{"compound": "hexagonal GaN", "system": "Be_Ga–Be_Ga pair, charge -1, spin 1/2, about Cs symmetry, nucleus: Ga with 4 N at 1.93 to 1.96 Å, 1.94 Å from the atom with the most spin, mean of 2 alike", "method": "PBEsol on HSE06 geometries", "remark": "the isotropic part lacks core polarization", "gallium-69 contact hyperfine constant [MHz]": -92.2, "anisotropic part (A∥ − a_iso)/2 of the ⁶⁹Ga hyperfine interaction [MHz]": 1.66}
{"compound": "β-Ga2O3", "system": "C_O–Fe_Ga pair, charge +3, spin 2, on the Ga site with 6 O at a mean 2.00 Å and the O site with 3 Ga at a mean 1.87 Å, about Cs symmetry, nucleus: Ga with 4 O at 1.79 to 1.92 Å, 2.8 Å from the atom with the most spin, mean of 2 alike", "method": "PBEsol on HSE06 geometries", "remark": "the isotropic part lacks core polarization", "gallium-69 contact hyperfine constant [MHz]": 2.86, "anisotropic part (A∥ − a_iso)/2 of the ⁶⁹Ga hyperfine interaction [MHz]": 0.73}